DFT results

- monoclinic Sr2PtGe in P21/m: r²SCAN intensity reflection coefficient at 450 nm 32 %, intensity reflection coefficient at 550 nm 39 %, intensity reflection coefficient at 633 nm 47 %, intensity reflection coefficient at 650 nm 47 %
- MgSn2Se4 in C2: r2SCAN + SOC SOC-induced valence-band spin splitting 34 meV, conduction-band spin splitting Δc 0.00 meV, conduction-band spin-splitting coefficient α 0.06 eV Å
- rhombohedral Na3La3PaS8 in R-3m: r2SCAN+rVV10 La 5d PDOS per atom integrated over occupied states 1.7, La 4f PDOS per atom integrated over occupied states 0.2, lanthanum 4f band centre (filled states only, valence band top at zero) -2.96 eV, Pa 6d PDOS per atom integrated over occupied states 2.4, Pa 5f PDOS per atom integrated over occupied states 1.8, protactinium 5f band centre (filled states only, valence band top at zero) -1.33 eV
- orthorhombic AlHS in Pnnm: r2SCAN+rVV10 m*h,b 1.0 m_e, hole effective mass along the a axis 1.6 m_e, mh* (∥ c) 1.9 m_e
- hexagonal YPd2Al3 in P6/mmm: r²SCAN ΔEf -0.90 eV per atom
- monoclinic TlSeO3 in P21/c: r²SCAN Tl 6s PDOS per atom integrated over occupied states 1.3, thallium 6s band centre (filled states only, valence band top at zero) -3.67 eV, Tl 6p PDOS per atom integrated over occupied states 0.7, thallium 6p band centre (filled states only, valence band top at zero) -3.76 eV, Se 4p PDOS per atom integrated over occupied states 2.1, selenium 4p band centre (filled states only, valence band top at zero) -5.04 eV
- Li3SrVN3 in R-3: HSE calculated direct band gap 3.47 eV, calculated band gap with SOC 3.47 eV
- trigonal RbNaUBr6 in P-31c: r2SCAN+U U magnetic moment 1.97 Bohr magnetons
- CrNi12In3 in P4/mmm: r²SCAN orbital-resolved DOS at EF for Cr 3d (eV⁻¹ per Cr atom) 0.91, orbital-resolved DOS at EF for Ni 3d (eV⁻¹ per Ni atom) 0.91, orbital-resolved DOS at EF for In 5s (eV⁻¹ per In atom) 0.064, orbital-resolved DOS at EF for In 5p (eV⁻¹ per In atom) 0.13
- orthorhombic Eu2SnO4 in Pbam: r²SCAN elastic tensor component C44 67.2 GPa, elastic tensor component C55 46.7 GPa, elastic tensor component C66 62.4 GPa
- monoclinic La4AgO7 in C2/m: r²SCAN G-modulus 51.3 GPa, elastic modulus 135 GPa, Poisson ratio (ν) 0.31, theoretical density 6.80 g/cm³, hydrostatic bulk modulus 110 GPa, universal anisotropy 1.5
- monoclinic Ca3PuHf2N6 in C2/m: HSE calculated direct band gap 1.44 eV
- Tm5Sb3 in P63/mcm: r2SCAN+rVV10 Tm 5d PDOS per atom integrated over occupied states 2.2, EF-referenced center of mass of the occupied Tm 5d partial DOS -2.20 eV, Sb 5s PDOS per atom integrated over occupied states 1.4, EF-referenced center of mass of the occupied Sb 5s partial DOS -10.22 eV, Sb 5p PDOS per atom integrated over occupied states 3.7, EF-referenced center of mass of the occupied Sb 5p partial DOS -3.49 eV
- SrTiIrO6 in P312: r²SCAN magnitude of e²qQ/h at the Ti site 6.19 MHz, highest-frequency Ti NQR line 1.33 MHz, principal component of the electric field gradient at the oxygen site 6.67 ×10²¹ V/m², O quadrupolar asymmetry parameter ηQ 0.24, magnitude of e²qQ/h at the O site 4.13 MHz, highest-frequency O NQR line 1.22 MHz
- tetragonal SrCu2GeS4 in I-42m: r2SCAN shifted to the HSE06 gap refractive index in the long-wavelength limit 2.53, high-frequency dielectric constant 6.38, refractive index at 589 nm 2.73, Δn (long-wavelength limit) 0.203, refractive-index anisotropy at 589 nm 0.271, direct-transition absorption onset at α = 1 × 10⁴ cm⁻¹ 2.82 eV
- tetragonal Sr2Pt4AuSb3 in P-4m2: r²SCAN principal component of the electric field gradient at the strontium site 0.43 ×10²¹ V/m², Sr quadrupolar asymmetry parameter ηQ 0.76, magnitude of e²qQ/h at the Sr site 3.21 MHz, highest-frequency Sr NQR line 0.509 MHz